Computed values

HSE06 predicts that the (11-20) facet of cesium rubidium titanium fluoride (CsRbTiF6) in #156 (9.1 Å film) has a valence band maximum below the vacuum level of 9.53 eV. PBE predicts that magnesium aluminum niobium oxide (Mg2AlNbO6) in #146 has a Hill-averaged shear modulus G_H of 84.09 GPa, an isotropic Young's modulus in the Voigt–Reuss–Hill (VRH) scheme of 214.8 GPa, a single-crystal elastic constant C11 of 315.3 GPa and a single-crystal elastic constant C12 of 130.0 GPa. PBE gives intermetallic IrIn2 in #70 an average volume per atom of 20.5 Å^3/atom. PBEsol gives intermetallic W2Co5Mo in #65 a magnetization M of 0.19 μB per atom. PET-MAD-S 1.6 (machine-learned potential) gives the (110) facet of chalcopyrite-type zinc tin antimonide (4.4 Å film) a surface energy of 0.48 J/m2. PBE gives the O_N defect (next to 4 Hf, 1 Ti and 1 Zr) in hafnium zirconium titanium nitride (HfZrTiN3) in #107 (6.67% O) a D(E) averaged from about 0.4 eV below to about 0.4 eV above E_F of 0.380 states/eV per atom. r2SCAN predicts that o-hafnium oxide in #29 has a unit cell dimension a of 5.222 Å, a lattice parameter b of 5.008 Å, a lattice constant c of 5.037 Å, a D_calc of 10.61 g/cm3, a ⟨d_NN⟩ of 2.053 Å and a smallest interatomic separation of 2.025 Å. Measurements on HfO2 (phase not stated) find a density of 10.108 g/cm³ (X-ray diffraction). revTPSS predicts that the (11-20) surface of Ba2OS in P3m1 (9.2 Å film) has a calculated E_g^dir of 2.407 eV.